DFT results

MgO (space group Fm-3m), vacancy of O, charge 0 by r2SCAN (remark: such values missed their lab check, which had only other elements; the frozen core may make Mg's shifts 10 to 20% too large) -> initial-state Mg 2p core-level shift (CLS) in binding energy vs. pristine bulk, mean over 6 atoms 2.1 Å from the defect centre 0.01 eV